HSE06-D3(BJ)//r2SCAN+rVV10 predicts that the etch step (*N)2SiF2 + HCl(g) → (*N)SiClF2 + *NH (HCl breaking the Si-N back bond; once the site has reacted with 1 HF) on (101̄0) face of beta-Si₃N₄ carrying 4.5 NH₂ and 4.5 NH groups per square nanometer (lateral cell size: 1.32 nm²) (remark: the saddle covers only a later part of the step) has a theoretical band gap of the thin slab at the transition state, including surface states of 4.28 eV.